formula & space group & case & functional & remark & result \\
\hline
cubic Y$_2$O$_3$ & - & oxygen self-interstitial, charge 0, C1 symmetry, local vibrational mode: the only one, mainly a stretch of O-O & r²SCAN & its lab check passed, but had no case like this & harmonic frequency 922 cm-1; ¹⁸O-labelled mode wavenumber in the harmonic approximation (label replacing the ¹⁶O of the defect) 902 cm-1; harmonic vibrational frequency with one ¹⁶O atom 1.48 Å from the defect's O replaced by ¹⁸O 892 cm-1 \\
otherwise H-terminated Si(110) & - & band of the Si-H stretch of SiH bonded to three Si (4 modes per cell) at the reacting site after the step GeCl4(g) → GeCl3* + Cl* (at two bonded surface atoms (bare Si and bare Si)), A$_{cell}$ = 1.3 nm² & r2SCAN+rVV10 & the product may have lower forms & intensity-weighted mean harmonic frequency 2188 cm-1; Morse-estimated fundamental ν$_{01}$ 2110 cm-1; harmonic freq. (deuterated, H → D) 1573 cm-1 \\
pristine Ru(0001) slab & - & band of the symmetric N-C stretch of CH3 bonded to N (one mode per cell) at the reacting site before the step NMe2* + H* → HNMe2 (earlier: HNMe2 dissociates at a bond to H), A$_{cell}$ = 1.0 nm² & PBEsol & such values missed their lab check in r2SCAN+rVV10 & harmonic vibrational frequency 928 cm-1 \\
α-cristobalite SiO$_2$(101) slab bearing 4.9 single silanols (≡Si-OH) per square nanometer of surface & - & band of the bend of OH bonded to Si (mixed with the motion of the slab's own bonds; the lower in wavenumber of 2 such; 2 modes per cell) at the reacting site after the step O-SiMe3* + ZrCl4 → O-ZrCl3* + SiMe3Cl (earlier: SiMe3(NMe2) binds at O-H and loses NMe2 as HNMe2), A$_{cell}$ = 1.6 nm² & r2SCAN+rVV10 & such values missed their lab check in r2SCAN+rVV10; the product may have lower forms; less sure, as it couples to atoms that were held & intensity-weighted mean harmonic frequency 863 cm-1 \\
surface-hydroxylated α-Al$_2$O$_3$(0001) with bridge-bonded OH at an areal density of 15.3 nm⁻² & - & band of the bend of OH bonded to two Al and Ru (mixed with the bend of OH bonded to two Al; the highest in wavenumber of 3 such; one mode per cell) at the reacting site after the step O-H* + Ru(EtCp)2 → O-Ru(EtCp)* + EtCpH, A$_{cell}$ = 1.4 nm² & r2SCAN+rVV10 & such values missed their lab check in r2SCAN+rVV10; the product may have lower forms & harmonic vibrational frequency 1106 cm-1; harmonic freq. (deuterated, H → D) 814 cm-1 \\
β-Si$_3$N$_4$(0001) with NH$_2$ and NH coverages of 6.0 and 6.0 nm⁻² & - & band of the C-C stretch of CH3 bonded to C (mixed with the Si-N stretch of NH bonded to Hf and Si; N-C stretch of CH2 bonded to C and N; the lower in wavenumber of 2 such; one mode per cell) at the reacting site before the step N-Hf(NH2)(NEtMe)2* + NH3 → N-Hf(NH2)2(NEtMe)* + HNEtMe (earlier: Hf(NEtMe)4 binds at N-H and loses NEtMe as HNEtMe, then NH3 replaces the grafted group's NEtMe with NH2, releasing HNEtMe), A$_{cell}$ = 1.5 nm² & rev-vdW-DF2 & such values missed their lab check in r2SCAN+rVV10 & harmonic vibrational frequency 858 cm-1 \\
pristine Mo(110) slab & - & band of the symmetric Mo-C stretch of CH3 bonded to three Mo (one mode per cell) at the reacting site after the step AlMe2(OiPr) → AlMe(OiPr)* + Me*, A$_{cell}$ = 1.1 nm² & rev-vdW-DF2 & such values missed their lab check in r2SCAN+rVV10; the product may have lower forms & harmonic vibrational frequency 394 cm-1 \\
orthorhombic HfO$_2$ & Pca2$_1$ & substitutional nitrogen on the oxygen site neighboring substitutional silicon on the hafnium site, charge +1, at a 3-fold site of O, C1 symmetry, local vibrational mode: the highest of 3, shared by the defect's N and Si & r²SCAN & its lab check passed, but had no case like this & harmonic frequency 921 cm-1; harmonic frequency with the defect's ²⁸Si replaced by ³⁰Si 910 cm-1; harmonic LVM frequency (defect nitrogen as ¹⁵N instead of ¹⁴N) 910 cm-1; harmonic frequency ω with an O atom 1.67 Å away from the defect's Si labeled as ¹⁸O instead of ¹⁶O 918 cm-1 \\
Si$_{0.25}$Ge$_{0.75}$(001)-(2×1) with all other surface sites capped by H & - & band of the scissor of BH2 bonded to two Si (one mode per cell) at the reacting site after the step B2H6(g) → BH3* + BH3(g) (at the two atoms of one dimer (bare Si and bare Si)), A$_{cell}$ = 2.5 nm² & PBEsol & the product may have lower forms & harmonic vibrational frequency 1002 cm-1 \\
amorphous InGaZnO4 with 6.9 OH per nm² & - & band of the rock of CH3 bonded to Sn (the higher in wavenumber of 2 such; 3 modes per cell) at the reacting site before the step O-SnMe3* + H2O → O-SnMe2(OH)* + CH4 (earlier: SnMe4 binds at O-H and loses Me as CH4), 1.2 nm² cell & PBEsol & such values missed their lab check in r2SCAN+rVV10; one small patch, and a learned potential made the glass & intensity-weighted mean harmonic frequency 773 cm-1 \\